Calculated properties

amorphous In-Ga oxide (In:Ga = 3:1), 54 In atoms, defect-free, quenched sample 8 | r2SCAN (remark: not checked against measurements; a learned potential made the glass) | standard deviation of the initial-state In 1s core-level shift across atoms 0.26 eV | most negative In 1s core-level binding-energy shift from the average (initial-state approximation) -0.64 eV | maximum initial-state In 1s binding-energy shift relative to the mean over these atoms 0.69 eV
amorphous InGaZnO4 generated with a cooling rate of 3 K/ps, 24 In atoms, quenched sample no. 6, free of defects | r2SCAN (remark: not checked against measurements; a learned potential made the glass) | standard deviation of the initial-state In 1s core-level shift across atoms 0.35 eV | most negative In 1s core-level binding-energy shift from the average (initial-state approximation) -0.52 eV | maximum initial-state In 1s binding-energy shift relative to the mean over these atoms 0.70 eV